Simulation summary

## aqueous-phase Si–O bond scission by H₃PO₄ + H₃O⁺ in the SiO₂ model cluster Si(OH)₃-OSi(OH)₃, with 3 extra water molecules treated explicitly, 1 mol L⁻¹ preassembled etchant, via an associative pathway
r2SCAN-D4/SMD//B3LYP-D4 results
remark: this method missed its lab check
Gibbs energy barrier at 25 °C (largest rise from the reactants or any minimum reached first): 60.7 kJ/mol
log10 of the Eyring rate per bond in s⁻¹ (25 °C, 1 mol/L of preassociated etchant): 2.2

## aqueous-phase Mo–O bond scission by HF + H₃O⁺ in the MoO₃ model cluster MoO₂(OH)-OMoO₂OH, microsolvated by 3 additional H2O, c(preassociated etchant) = 1 mol/L, entering ligand first adds to the metal center
LC-ωPBE-D3(BJ)/SMD//B3LYP-D4 results
remark: this method missed its lab check; rough, as its top isn't a saddle; the metal has fewer neighbors than in many solids, so may react far more easily than its film; the metal may hold too few waters; ωB97M-V's barriers on metals are below measured ones; forms with a further bridge, which can be much lower, were left out
Gibbs energy barrier at 25 °C (largest rise from the reactants or any minimum reached first): 32.8 kJ/mol
log10 of the Eyring rate per bond in s⁻¹ (25 °C, 1 mol/L of preassociated etchant): 7.0

## the aqueous cleavage of the In-O bond of In(OH)2(H2O)-OZn(OH)(H2O)2 (a cluster model of an oxide of In, Ga, Zn or Sn, such as IGZO or ITO) by oxalic acid, 3 further explicit waters, etchant at 1 mol/L, a path on which the metal first binds the new group
ωB97M-V/SMD//B3LYP-D4 results
remark: this method missed its lab check; the metal has fewer neighbors than in many solids, so may react far more easily than its film; the metal may hold too few waters; ωB97M-V's barriers on metals are below measured ones; forms with a further bridge, which can be much lower, were left out
Gibbs energy barrier at 25 °C (largest rise from the reactants or any minimum reached first): 51.4 kJ/mol
log10 of the Eyring rate per bond in s⁻¹ (25 °C, 1 mol/L of etchant): 3.8

## cleavage of the Ge-H bond of Ge(GeH₃)₃-H (a cluster model of germanium) by OH⁻ with N(CH₃)₄⁺ in aqueous solution, with 3 additional explicit waters, etchant as a preformed complex at 1 M, direct adduct-free alternative to the lowest pathway located
ωB97M-V/C-PCM//B3LYP-D4 results
remark: this method missed its lab check; ωB97M-V's barriers for Ge and SiGe are far above those from measured etch rates
Gibbs energy barrier at 25 °C (largest rise from the reactants or any minimum reached first): 122.6 kJ/mol

## SiH(SiH₃)F-SiH₃ + HO₂⁻ reaction in water (Si–Si bond oxidation, silicon cluster model), 3 additional explicit water molecules, 1 M etchant, stepwise oxidation
r2SCAN-D4/SMD//B3LYP-D4 results
remark: this method missed its lab check; another of the molecules may react from a side branch more easily
Gibbs energy barrier at 25 °C (largest rise from the reactants or any minimum reached first): 20.5 kJ/mol
log10 of the Eyring rate per bond in s⁻¹ (25 °C, 1 mol/L of etchant): 9.2

## aqueous reaction SiF₃-NHSiH₃ + HF₂⁻ (Si–N scission, SiN_x cluster model), etchant 1 mol dm⁻³, 1 additional explicit solvent water, associative mechanism
PBE0-D3(BJ)/SMD//B3LYP-D4 results
remark: this method missed its lab check; with so few waters the barrier may be far off; ωB97M-V's Si-N barriers are far below those from measured etch rates
Gibbs energy barrier at 25 °C (largest rise from the reactants or any minimum reached first): 31.7 kJ/mol
log10 of the Eyring rate per bond in s⁻¹ (25 °C, 1 mol/L of etchant): 7.2

## reaction of HCl with Al(OH)₂(H₂O)–NH₂ (model compound for AlN) that cleaves the Al–N linkage in aqueous solution, microsolvated by 3 additional H2O, c(preassociated etchant) = 1 mol/L, entering ligand first adds to the metal center
ωB97M-V/SMD//B3LYP-D4 results
remark: this method missed its lab check; the metal has fewer neighbors than in many solids, so may react far more easily than its film; the metal may hold too few waters; ωB97M-V's barriers on metals are below measured ones
Gibbs energy barrier at 25 °C (largest rise from the reactants or any minimum reached first): 43.5 kJ/mol
log10 of the Eyring rate per bond in s⁻¹ (25 °C, 1 mol/L of preassociated etchant): 5.2

## aqueous cleavage of the Si-N bond of Si(SiH3)3-NHSiH3 (a cluster model of silicon-rich nitride) by HF with H3O⁺, with 3 extra water molecules treated explicitly, 1 mol L⁻¹ preassembled etchant, via an associative pathway
r2SCAN-D4/SMD//B3LYP-D4 results
remark: this method missed its lab check; ωB97M-V's Si-N barriers are far below those from measured etch rates
Gibbs energy barrier at 25 °C (largest rise from the reactants or any minimum reached first): 25.5 kJ/mol
log10 of the Eyring rate per bond in s⁻¹ (25 °C, 1 mol/L of preassociated etchant): 8.3

## aqueous-phase Si–O bond cleavage by H2O in a Si(CH₃)(OH)₂-OSiH₃ cluster model of low-k organosilicate glass, no further explicit waters, etchant at 1 mol/L, an alternative to the lowest path found, direct path with no adduct
DLPNO-CCSD(T)/CBS//B3LYP-D4 plus ωB97M-V/SMD solvation results
remark: this method missed its lab check
Gibbs energy barrier at 25 °C (largest rise from the reactants or any minimum reached first): 159.3 kJ/mol

## OH⁻ attack on a SiH(GeH₃)(SiH₃)-GeH₃ cluster representing SiGe with Si–Ge bond rupture in aqueous medium, associative pathway, 3 additional explicit waters, etchant concentration 1 mol/L
ωB97M-V/C-PCM//B3LYP-D4 results
remark: this method missed its lab check; ωB97M-V's barriers for Ge and SiGe are far above those from measured etch rates
Gibbs energy barrier at 25 °C (largest rise from the reactants or any minimum reached first): 43.3 kJ/mol
log10 of the Eyring rate per bond in s⁻¹ (25 °C, 1 mol/L of etchant): 5.2

## NH₂O⁻ attack on a GeH(SiH₃)(OH)-SiH₃ cluster representing SiGe with Ge–Si bond rupture in aqueous medium, with 3 extra explicit water molecules and 1 M etchant, via an associative route other than the lowest route identified
ωB97M-V/SMD//B3LYP-D4 results
remark: this method missed its lab check; rough, as a constrained structure stands in for a saddle; ωB97M-V's barriers for Ge and SiGe are far above those from measured etch rates
Gibbs energy barrier at 25 °C (largest rise from the reactants or any minimum reached first): 82.3 kJ/mol

## aqueous oxidation of the Si-C bond of Si(OH)₂F-CH₃ (a cluster model of a low-k organosilicate) by peracetic acid, 3 additional explicit water molecules, 1 M etchant, stepwise oxidation
ωB97M-V/C-PCM//B3LYP-D4 results
remark: this method missed its lab check; B3LYP-D4 and ωB97M-V disagree, so the saddle may be misplaced; probably too high, as this functional overestimates saddles with a long O-O bond
Gibbs energy barrier at 25 °C (largest rise from the reactants or any minimum reached first): 160.0 kJ/mol
log10 of the Eyring rate per bond in s⁻¹ (25 °C, 1 mol/L of etchant): -15.2

## Si-O bond cleavage in Si(OH)₂-O of ring Si(OH)₂O(SiH₂O)₃ by H₃PO₄ in water (SiO₂ cluster model), with 3 extra explicit water molecules and 1 M etchant, via an associative route other than the lowest route identified
r2SCAN-D4/SMD//B3LYP-D4 results
remark: this method missed its lab check
Gibbs energy barrier at 25 °C (largest rise from the reactants or any minimum reached first): 70.1 kJ/mol

## aqueous-phase Ge–O bond scission by HF + H₃O⁺ in the GeO₂ model cluster Ge(OGeH₃)(OH)₂-OGeH₃, with 3 extra water molecules treated explicitly, 1 mol L⁻¹ preassembled etchant, via an associative pathway
ωB97M-V/C-PCM//B3LYP-D4 results
remark: this method missed its lab check
Gibbs energy barrier at 25 °C (largest rise from the reactants or any minimum reached first): 38.6 kJ/mol
log10 of the Eyring rate per bond in s⁻¹ (25 °C, 1 mol/L of preassociated etchant): 6.0

## aqueous cleavage of the Si-O bond of Si(OH)3-OSO2OH (a cluster model of SiO2 in sulfuric acid) by water (helped by NH3), associative pathway, 3 additional explicit waters, etchant concentration 1 mol/L
ωB97M-V/C-PCM//B3LYP-D4 results
remark: this method missed its lab check
Gibbs energy barrier at 25 °C (largest rise from the reactants or any minimum reached first): 46.2 kJ/mol
log10 of the Eyring rate per bond in s⁻¹ (25 °C, 1 mol/L of etchant): 4.7

## Si-Si bond-breaking attack of HF₂⁻(aq) on the SiH(SiH₃)₂-SiH₃ cluster model of silicon, associative pathway, 4 additional explicit waters, etchant concentration 1 mol/L
r2SCAN-D4/SMD//B3LYP-D4 results
remark: this method missed its lab check
Gibbs energy barrier at 25 °C (largest rise from the reactants or any minimum reached first): 117.0 kJ/mol
log10 of the Eyring rate per bond in s⁻¹ (25 °C, 1 mol/L of etchant): -7.7

## aqueous-phase Si–Si bond scission in the SiHF₂-SiH₃ cluster model of Si through acid hydrolysis by H₃O⁺, 3 additional explicit waters, etchant concentration 1 mol/L, direct mechanism with no adduct formation, alternative to the lowest-energy path located
r2SCAN-D4/SMD//B3LYP-D4 results
remark: this method missed its lab check; probably too high, as the hydronium must stay beside the bond
Gibbs energy barrier at 25 °C (largest rise from the reactants or any minimum reached first): 143.2 kJ/mol

## HF₂⁻ attack on a Ga(OH)₂(H₂O)-NHGa(OH)₂(H₂O) cluster representing GaN with Ga–N bond rupture in aqueous medium, 3 additional explicit waters, etchant concentration 1 mol/L, via initial coordination of the entering group to the metal
LC-ωPBE-D3(BJ)/SMD//B3LYP-D4 results
remark: this method missed its lab check; the metal has fewer neighbors than in many solids, so may react far more easily than its film; the metal may hold too few waters; ωB97M-V's barriers on metals are below measured ones; forms with a further bridge, which can be much lower, were left out
Gibbs energy barrier at 25 °C (largest rise from the reactants or any minimum reached first): 57.1 kJ/mol
log10 of the Eyring rate per bond in s⁻¹ (25 °C, 1 mol/L of etchant): 2.8

## H₃PO₄ attack on a Ge(OH)F₂-OSiH₃ cluster representing oxidized SiGe with Ge–O bond rupture in aqueous medium, associative pathway, 3 additional explicit waters, etchant concentration 1 mol/L
ωB97M-V/SMD//B3LYP-D4 results
remark: this method missed its lab check
Gibbs energy barrier at 25 °C (largest rise from the reactants or any minimum reached first, even off the path): 37.0 kJ/mol
log10 of the Eyring rate per bond in s⁻¹ (25 °C, 1 mol/L of etchant): 6.3

## Zr–O bond cleavage in Zr(OH)F₂-OZr(OH)₃ (a cluster model of ZrO₂) by H₂O₂ in aqueous solution with the reagent's O–O bond left intact, 3 additional explicit water molecules, 1 M etchant, alternative to the lowest pathway found, incoming group binds to the metal first
ωB97M-V/C-PCM//B3LYP-D4 results
remark: this method missed its lab check; the metal has fewer neighbors than in many solids, so may react far more easily than its film; the metal may hold too few waters; ωB97M-V's barriers on metals are below measured ones; forms with a further bridge, which can be much lower, were left out
Gibbs energy barrier at 25 °C (largest rise from the reactants or any minimum reached first): 94.6 kJ/mol

## the aqueous cleavage of the Si-O bond of Si(OH)3-OH by water, 6 further explicit waters, in pure water, associative path
r2SCAN-D4/SMD//B3LYP-D4 results
remark: this method missed its lab check
Gibbs energy barrier at 25 °C (largest rise from the reactants or any minimum reached first): 63.5 kJ/mol
log10 of the Eyring rate per bond in s⁻¹ (25 °C, in pure water): 1.7

## aqueous HF etching step breaking the Si-O bond of Si(C₂H₅)(CH₃)₂-OSiH₃ (silylated oxide or low-k film cluster model), reactants plus 3 explicit H2O, etchant conc. 1 M, direct non-adduct route
PBE0-D3(BJ)/SMD//B3LYP-D4 results
remark: this method missed its lab check
Gibbs energy barrier at 25 °C (largest rise from the reactants or any minimum reached first): 109.9 kJ/mol
log10 of the Eyring rate per bond in s⁻¹ (25 °C, 1 mol/L of etchant): -6.5

## aqueous oxidation of the Si-B bond of Si(OH)3-BH3⁻ (a cluster model of boron-doped silicon) by H2O2, alternative path (not the lowest found) via multi-step oxidation, 3 extra explicit waters, 1 M etchant
DLPNO-CCSD(T)/CBS//B3LYP-D4 plus ωB97M-V/SMD solvation results
remark: this method missed its lab check
Gibbs energy barrier at 25 °C (largest rise from the reactants or any minimum reached first): 142.3 kJ/mol

## the aqueous cleavage of the Si-P bond of SiH2(OH)-PH2 (a cluster model of phosphorus-doped silicon) by F⁻ with NH4⁺, 3 further explicit waters, etchant at 1 mol/L, its parts already together, an alternative to the lowest path found, associative path
DLPNO-CCSD(T)/CBS//B3LYP-D4 plus ωB97M-V/SMD solvation results
remark: this method missed its lab check
Gibbs energy barrier at 25 °C (largest rise from the reactants or any minimum reached first): 46.8 kJ/mol